Calculated properties

Calculations on InZnAg14 in Amm2, orthorhombic with r²SCAN yield an enthalpy of formation of -0.01 eV atom⁻¹.
With r2SCAN+U+rVV10, we obtain for V2LiI6 in C2, monoclinic an enthalpy of formation of -0.82 eV atom⁻¹.
With r2SCAN+rVV10, we obtain for In2SrLiCl5 in Cmc21, orthorhombic an enthalpy of formation of -1.84 eV atom⁻¹.
Calculations on Pt9Zr2Ge in P4/mmm, tetragonal with r²SCAN yield an enthalpy of formation of -0.81 eV atom⁻¹.
Calculations on Ir2NiGe3 in R-3c, rhombohedral with r²SCAN yield an enthalpy of formation of -0.29 eV atom⁻¹.
Calculations on TiAg4S5 in I4, tetragonal with r²SCAN yield an enthalpy of formation of -0.45 eV atom⁻¹.
With r²SCAN, we obtain for AgCu7Pd4 in P-1, triclinic an enthalpy of formation of -0.06 eV atom⁻¹.
Calculations on AuNi4 in I4/m, tetragonal with r²SCAN yield an enthalpy of formation of 0.10 eV atom⁻¹.
With r²SCAN, we obtain for AuAgScCa in P4mm, tetragonal an enthalpy of formation of -0.56 eV atom⁻¹.
Calculations on InNiCoZr in F-43m, cubic with r²SCAN yield an enthalpy of formation of -0.39 eV atom⁻¹.
Calculations on disilver sulfide in P212121, orthorhombic with r²SCAN yield an enthalpy of formation of -0.10 eV atom⁻¹. As measured, Ag2S (α) has a formation enthalpy of -31.8 kJ/mol, or -0.11 eV/atom (298 K).
Calculations on Sr2Ir3PdAs4 in P-4m2 with r²SCAN yield an enthalpy of formation of -0.71 eV atom⁻¹.
With r²SCAN, we obtain for RhMn4Ta5 in P4/mmm, tetragonal an enthalpy of formation of -0.16 eV atom⁻¹.
With r2SCAN+rVV10, we obtain for PdSiSeS2 in C2/m, monoclinic an enthalpy of formation of -0.57 eV atom⁻¹.
Calculations on ZnCuZr4 in P4/mcc, tetragonal with r²SCAN yield an enthalpy of formation of -0.15 eV atom⁻¹.
Calculations on MnV8 in I4/mmm, tetragonal with r²SCAN yield an enthalpy of formation of -0.04 eV atom⁻¹.
With r2SCAN+U, we obtain for VKO2Cl in P21/m, monoclinic an enthalpy of formation of -2.27 eV atom⁻¹.
With r²SCAN, we obtain for Ga2Zn3Mg2 in C2/m, monoclinic an enthalpy of formation of -0.06 eV atom⁻¹.
Calculations on Y2Mo2C3 in C2/m with r²SCAN yield an enthalpy of formation of -0.45 eV atom⁻¹.
With r²SCAN, we obtain for Au3Ag2Mg in Cmmm, orthorhombic an enthalpy of formation of -0.26 eV atom⁻¹.
Calculations on In2Ti5Mg in Amm2, orthorhombic with r²SCAN yield an enthalpy of formation of -0.16 eV atom⁻¹.
With r2SCAN+rVV10, we obtain for C11H16N2O5S in P-1, triclinic an enthalpy of formation of -0.28 eV atom⁻¹.
With r²SCAN, we obtain for Y6SbP2S3 in C2/m, monoclinic an enthalpy of formation of -2.00 eV atom⁻¹.
Calculations on Rh2Ba3O7 in I4/mmm, tetragonal with r²SCAN yield an enthalpy of formation of -2.00 eV atom⁻¹.
Calculations on Fe3Ta7B8 in P6/mmm, hexagonal with r²SCAN yield an enthalpy of formation of -0.74 eV atom⁻¹.
Calculations on AuCo8 in I4/mmm, tetragonal with r²SCAN yield an enthalpy of formation of 0.09 eV atom⁻¹.
Calculations on SnCaN2 in Pna21, orthorhombic with r²SCAN yield an enthalpy of formation of -0.58 eV atom⁻¹.
Calculations on NbAlCaO5 in C2/c, monoclinic with r²SCAN yield an enthalpy of formation of -3.21 eV atom⁻¹.
With r²SCAN, we obtain for HfAgKSeS2 in P21/m, monoclinic an enthalpy of formation of -1.35 eV atom⁻¹.
With r²SCAN, we obtain for Zr5GeBi3 in P63/mcm, hexagonal an enthalpy of formation of -0.61 eV atom⁻¹.
Calculations on Ag5Pt in Cm, monoclinic with r²SCAN yield an enthalpy of formation of -0.01 eV atom⁻¹.
With r²SCAN, we obtain for Tm2OS2 in P21/c, monoclinic an enthalpy of formation of -2.99 eV atom⁻¹.